- trigonal ordered In₀.₂₅Al₀.₇₅Sb (P3m1, No. 156), +3% equibiaxial strain in (112̄0): DFT-LDA atomic volume 30.9 Å³/atom
- tetragonal W₅Fe (P4/mmm, No. 123): EAM (force field) atomic volume 15.2 Å³/atom
- trigonal Ge₃N₄ (P31c, No. 159), +1.2% equibiaxial strain in (112̄0): DFT (PBEsol) (remark: doubtful: the cell isn't fully relaxed) atomic volume 12.7 Å³/atom
- orthorhombic PtPd₅ (Cmmm, No. 65): r2SCAN meta-GGA atomic volume 15.0 Å³/atom
- Zn4S3Te (R3m), -3% uniaxial strain along [0001]: DFT (PBEsol) atomic volume 20.9 Å³/atom
- trigonal Ag₂In₃ (P3̄m1, No. 164): MACE-MPA-0 (machine-learned potential) atomic volume 23.8 Å³/atom
- BeSe (P4/nmm): rVV10 atomic volume 18.8 Å³/atom
- rhombohedral IrCo₃Si₄ (R3, No. 146): r2SCAN meta-GGA atomic volume 11.3 Å³/atom